Calculated properties

With r2SCAN, we obtain for YNbGa in P4/nmm an orbital-resolved DOS at E<sub>F</sub> for Y 4d (eV⁻¹ per Y atom) of 0.38, an orbital-resolved DOS at E<sub>F</sub> for Nb 4d (eV⁻¹ per Nb atom) of 0.53, an orbital-resolved DOS at E<sub>F</sub> for Ga 4s (eV⁻¹ per Ga atom) of 0.007 and an orbital-resolved DOS at E<sub>F</sub> for Ga 4p (eV⁻¹ per Ga atom) of 0.23.
With r2SCAN, we obtain for Ca<sub>3</sub>ScHf<sub>2</sub>As<sub>6</sub> in C2/m an orbital-resolved DOS at E<sub>F</sub> for Ca 3d (eV⁻¹ per Ca atom) of 0.094, an orbital-resolved DOS at E<sub>F</sub> for Sc 3d (eV⁻¹ per Sc atom) of 0.11, an orbital-resolved DOS at E<sub>F</sub> for Hf 5d (eV⁻¹ per Hf atom) of 0.11, an orbital-resolved DOS at E<sub>F</sub> for As 4s (eV⁻¹ per As atom) of 0.003 and an orbital-resolved DOS at E<sub>F</sub> for As 4p (eV⁻¹ per As atom) of 0.30.
With r2SCAN, we obtain for Ni4Cu3Si in I4/mmm an orbital-resolved DOS at E<sub>F</sub> for Ni 3d (eV⁻¹ per Ni atom) of 0.44, an orbital-resolved DOS at E<sub>F</sub> for Cu 3d (eV⁻¹ per Cu atom) of 0.16 and an orbital-resolved DOS at E<sub>F</sub> for Si 3p (eV⁻¹ per Si atom) of 0.29.
Calculations on CaAg2 in Imma with r2SCAN yield an orbital-resolved DOS at E<sub>F</sub> for Ca 3d (eV⁻¹ per Ca atom) of 0.36 and an orbital-resolved DOS at E<sub>F</sub> for Ag 4d (eV⁻¹ per Ag atom) of 0.026.
With r2SCAN, we obtain for beta-MoB<sub>2</sub> an orbital-resolved DOS at E<sub>F</sub> for Mo 4d (eV⁻¹ per Mo atom) of 0.74 and an orbital-resolved DOS at E<sub>F</sub> for B 2p (eV⁻¹ per B atom) of 0.074.
With r2SCAN, we obtain for PrV<sub>2</sub>Al<sub>20</sub> in Fd-3m an orbital-resolved DOS at E<sub>F</sub> for Pr 5d (eV⁻¹ per Pr atom) of 0.50, an orbital-resolved DOS at E<sub>F</sub> for V 3d (eV⁻¹ per V atom) of 0.75 and an orbital-resolved DOS at E<sub>F</sub> for Al 3p (eV⁻¹ per Al atom) of 0.19.
Calculations on HfNiAs in P-6m2 with r2SCAN yield an orbital-resolved DOS at E<sub>F</sub> for Hf 5d (eV⁻¹ per Hf atom) of 1.03, an orbital-resolved DOS at E<sub>F</sub> for Ni 3d (eV⁻¹ per Ni atom) of 0.51, an orbital-resolved DOS at E<sub>F</sub> for As 4s (eV⁻¹ per As atom) of 0.013 and an orbital-resolved DOS at E<sub>F</sub> for As 4p (eV⁻¹ per As atom) of 0.080.
Calculations on LaScNi2 in R-3m with r2SCAN yield an orbital-resolved DOS at E<sub>F</sub> for La 5d (eV⁻¹ per La atom) of 0.98, an orbital-resolved DOS at E<sub>F</sub> for La 4f (eV⁻¹ per La atom) of 0.090, an orbital-resolved DOS at E<sub>F</sub> for Sc 3d (eV⁻¹ per Sc atom) of 0.86 and an orbital-resolved DOS at E<sub>F</sub> for Ni 3d (eV⁻¹ per Ni atom) of 0.29.
Calculations on Mg<sub>4</sub>AuZn<sub>3</sub> in R-3m with r2SCAN yield an orbital-resolved DOS at E<sub>F</sub> for Au 5d (eV⁻¹ per Au atom) of 0.041 and an orbital-resolved DOS at E<sub>F</sub> for Zn 3d (eV⁻¹ per Zn atom) of 0.004.
Calculations on Mg<sub>2</sub>Ag<sub>4</sub>In in P1 with r2SCAN yield an orbital-resolved DOS at E<sub>F</sub> for Ag 4d (eV⁻¹ per Ag atom) of 0.037, an orbital-resolved DOS at E<sub>F</sub> for In 5s (eV⁻¹ per In atom) of 0.067 and an orbital-resolved DOS at E<sub>F</sub> for In 5p (eV⁻¹ per In atom) of 0.63.
Calculations on Nb<sub>3</sub>VSn<sub>2</sub>C<sub>2</sub> in P3m1 with r2SCAN yield an orbital-resolved DOS at E<sub>F</sub> for Nb 4d (eV⁻¹ per Nb atom) of 0.65, an orbital-resolved DOS at E<sub>F</sub> for V 3d (eV⁻¹ per V atom) of 1.41, an orbital-resolved DOS at E<sub>F</sub> for Sn 5s (eV⁻¹ per Sn atom) of 0.043, an orbital-resolved DOS at E<sub>F</sub> for Sn 5p (eV⁻¹ per Sn atom) of 0.20 and an orbital-resolved DOS at E<sub>F</sub> for C 2p (eV⁻¹ per C atom) of 0.096.
Calculations on Ba<sub>2</sub>Ru<sub>2</sub>As<sub>2</sub>N in C2/m with r2SCAN yield an orbital-resolved DOS at E<sub>F</sub> for Ba 5d (eV⁻¹ per Ba atom) of 0.26, an orbital-resolved DOS at E<sub>F</sub> for Ru 4d (eV⁻¹ per Ru atom) of 0.84, an orbital-resolved DOS at E<sub>F</sub> for As 4s (eV⁻¹ per As atom) of 0.015, an orbital-resolved DOS at E<sub>F</sub> for As 4p (eV⁻¹ per As atom) of 0.25 and an orbital-resolved DOS at E<sub>F</sub> for N 2p (eV⁻¹ per N atom) of 0.29.
Calculations on SrYS<sub>2</sub> in P4/mmm with r2SCAN yield an orbital-resolved DOS at E<sub>F</sub> for Sr 4d (eV⁻¹ per Sr atom) of 0.24, an orbital-resolved DOS at E<sub>F</sub> for Y 4d (eV⁻¹ per Y atom) of 0.76 and an orbital-resolved DOS at E<sub>F</sub> for S 3p (eV⁻¹ per S atom) of 0.050.
Calculations on InAuTi₄N₂ in P6̄m2 with r2SCAN yield an orbital-resolved DOS at E<sub>F</sub> for Ti 3d (eV⁻¹ per Ti atom) of 0.86, an orbital-resolved DOS at E<sub>F</sub> for Au 5d (eV⁻¹ per Au atom) of 0.21, an orbital-resolved DOS at E<sub>F</sub> for In 5s (eV⁻¹ per In atom) of 0.012, an orbital-resolved DOS at E<sub>F</sub> for In 5p (eV⁻¹ per In atom) of 0.14 and an orbital-resolved DOS at E<sub>F</sub> for N 2p (eV⁻¹ per N atom) of 0.051.
With r2SCAN, we obtain for TaNi6Al in P63/mmc an orbital-resolved DOS at E<sub>F</sub> for Ta 5d (eV⁻¹ per Ta atom) of 0.056, an orbital-resolved DOS at E<sub>F</sub> for Ni 3d (eV⁻¹ per Ni atom) of 0.15 and an orbital-resolved DOS at E<sub>F</sub> for Al 3p (eV⁻¹ per Al atom) of 0.12.
Calculations on V<sub>11</sub>FeB<sub>8</sub> in P2/m with r2SCAN yield an orbital-resolved DOS at E<sub>F</sub> for V 3d (eV⁻¹ per V atom) of 0.51, an orbital-resolved DOS at E<sub>F</sub> for Fe 3d (eV⁻¹ per Fe atom) of 0.52 and an orbital-resolved DOS at E<sub>F</sub> for B 2p (eV⁻¹ per B atom) of 0.063.